First-principles data

crystal & symmetry & method & net magnetization [Bohr magnetons per atom] \\
\hline
C$_{6}$H$_{4}$Cl$_{2}$N$_{2}$NiS & Pmma & r2SCAN+rVV10 & 0.0 \\
CrPTeS$_{3}$ & C2/m & r2SCAN+rVV10 & 0.0 \\
C14H12CuN2O8S2 & P-1 & r2SCAN+rVV10 & 0.0 \\
Ba6Ca2Ru3TaO18 & Cm & DFT-r2SCAN & 0.0 \\
V$_{3}$Fe$_{2}$Pt$_{3}$ & Immm & DFT-r2SCAN & 0.5 \\
LaIr$_{2}$Ga$_{9}$ & P6/mmm & DFT-r2SCAN & 0.0 \\
VNi$_{4}$Ga$_{3}$ & P4/mmm & DFT-r2SCAN & 0.0 \\
Rb2AgCaF6 & P4/mmm & DFT-r2SCAN & 0.0 \\
MgMnIn4S8 & R3m & DFT-r2SCAN & 0.0 \\
Mn$_{3}$Cr$_{5}$O$_{16}$ & Cm & r2SCAN+U & 0.8 \\
Y$_{2}$Co$_{2}$In$_{3}$ & C2/m & DFT-r2SCAN & 0.0 \\
V$_{2}$ZnN & P6$_{3}$/mmc & DFT-r2SCAN & 0.0 \\
Mn$_{3}$RhPt$_{4}$ & Cmmm & DFT-r2SCAN & 0.6 \\
Sr$_{3}$NbV$_{2}$O$_{9}$ & P2 & r2SCAN+U & 0.0 \\
KUTiTe$_{5}$ & Pmma & r2SCAN+rVV10 & 0.0 \\
TlBiVBr6 & P-31c & r2SCAN+U+rVV10 & 0.0 \\